Task: estimate the r²SCAN result for intermetallic Ni3Sn [Pmmn, no. 59] (DFT-r2SCAN optimised structure, a0 < c0 < b0).
Answer: G/A (ballistic) across (001) 0.754 ×10¹⁵ S/m², G/A (ballistic) across (100) 0.772 ×10¹⁵ S/m², G/A (ballistic) across (010) 0.673 ×10¹⁵ S/m², G/A (ballistic) across (110) 0.761 ×10¹⁵ S/m², G/A (ballistic) across (101) 0.811 ×10¹⁵ S/m² and G/A (ballistic) across (011) 0.700 ×10¹⁵ S/m²

Task: estimate the PBEsol on rescaled r2SCAN geometries result for a self-supporting film (orientation (110), thickness 1.09 nm) of iridium [Fm-3m, no. 225] (slab of 8 atomic layers, ordered H adlayer (9.5 atoms/nm²) on the top surface, 300 K, transport along [001]) (remark: not checked against measurements).
Answer: conductance per unit width in the ballistic limit 14.9 G₀/nm, specific ballistic conductance Gb/A 1.06 ×10¹⁵ S/m², (G_bal/A)/(G_bal/A)_bulk 0.516 and relative conductivity σ/σ_bulk (constant-τ approximation, same τ for both) 0.238